formula	space group	system	method	remark	result
hydroxylated α-cristobalite SiO2(101) (single silanols, 4.9 OH/nm²)	-	band of the bend of NH bonded to N and Ru (the lower in wavenumber of 2 such; one mode per cell) at the reacting site after the step O-Ru(EtCp)* + N2H4 → O-Ru(NHNH2)* + EtCpH (earlier: Ru(EtCp)(dmpd) binds at O-H and loses dmpd as Hdmpd; dmpd = 2,4-dimethylpentadienyl), 1.6 nm² cell	rev-vdW-DF2	such values missed their lab check in r2SCAN+rVV10; the product may have lower forms	vibrational frequency in the harmonic approximation 758 cm⁻¹
bare Mo(110)	-	band of the umbrella of CH3 bonded to three Mo (one mode per cell) at the reacting site after the step AlMe3 → AlMe2* + Me*, 1.1 nm² cell	r2SCAN+rVV10	such values missed their lab check in r2SCAN+rVV10; the product may have lower forms	vibrational frequency in the harmonic approximation 1249 cm⁻¹; vibrational wavenumber in the harmonic approximation with hydrogen exchanged for deuterium 929 cm⁻¹
β-Si3N4(0001) (NH2: 6.0 nm⁻², NH: 6.0 nm⁻²)	-	band of the N-H stretch of hydrogen-bonded NH2 bonded to Si (the higher in wavenumber of 2 such; one mode per cell) at the reacting site before the step N-H* + N-Hf(NH2)3* → (N)2Hf(NH2)2* + NH3 (earlier: HfCl4 binds at N-H and loses Cl as HCl, then NH3 replaces the grafted group's Cl with NH2, releasing HCl (three times)), 1.5 nm² cell	r2SCAN+rVV10	such values missed their lab check in r2SCAN+rVV10	vibrational frequency in the harmonic approximation 3338 cm⁻¹; vibrational wavenumber in the harmonic approximation with hydrogen exchanged for deuterium 2426 cm⁻¹
2×1-reconstructed (100) face of silicon with one hydrogen atom chemisorbed on every dimer atom	-	band of the skeletal bend at N bonded to two C and Hf (mixed with the symmetric N-C stretch of CH2 bonded to C and N; rock of CH3 bonded to C; the highest in wavenumber of 3 such; one mode per cell) at the reacting site after the step Si-H* + Hf(NEt2)4 → Si-Hf(NEt2)3* + HNEt2, 1.2 nm² cell	PBEsol	the product may have lower forms	vibrational frequency in the harmonic approximation 551 cm⁻¹
4H-silicon carbide	-	phosphorus replacing carbon next to chlorine replacing carbon, 4H polytype, charge 0, Cs symmetry, local vibrational mode: the 2nd highest of 3, in a phonon gap	RPBE at r2SCAN's lattice	its lab check passed, but had no case like this	vibrational frequency in the harmonic approximation 653 cm⁻¹
alpha-aluminium oxide	R-3c, no. 167	silicon replacing aluminum next to germanium replacing aluminum, charge -2, C3 symmetry, local vibrational mode: the highest of 2, 2-fold degenerate	r2SCAN	its lab check passed, but had no case like this	vibrational frequency in the harmonic approximation 986 cm⁻¹; harmonic wavenumber for ²⁸Si → ³⁰Si isotopic substitution at the Si atom of the defect 974 cm⁻¹
clean Ru(0001) surface	-	band of the skeletal bend at C bonded to O and W (mixed with the skeletal bend at W bonded to four C and four Ru; the higher in wavenumber of 2 such; 2 modes per cell) at the reacting site after the step W(CO)5* → W(CO)4* + CO* (earlier: W(CO)6 dissociates at its bond to CO), 1.0 nm² cell	PBEsol	such values missed their lab check in r2SCAN+rVV10; the product may have lower forms	intensity-weighted average harmonic wavenumber 492 cm⁻¹
orthorhombic hafnium dioxide	Pca21, no. 29	hydrogen interstitial defect next to fluorine replacing oxygen, charge -2, at a 3-fold site of O, C1 symmetry, local vibrational mode: the 3rd highest of 3	RPBE at r2SCAN's lattice	-	harmonic mode frequency ω (96-site supercell, Brillouin zone sampled at one point) 859 cm⁻¹
cubic yttrium(III) oxide	Ia-3, no. 206	silicon replacing yttrium next to calcium replacing yttrium, charge +1, C1 symmetry, local vibrational mode: the 2nd highest of 4, mainly a stretch of O-Si	r2SCAN	its lab check passed, but had no case like this	vibrational frequency in the harmonic approximation 780 cm⁻¹; harmonic wavenumber for ²⁸Si → ³⁰Si isotopic substitution at the Si atom of the defect 770 cm⁻¹; harmonic frequency ω with an O atom 1.68 Å away from the defect's Si labeled as ¹⁸O instead of ¹⁶O 762 cm⁻¹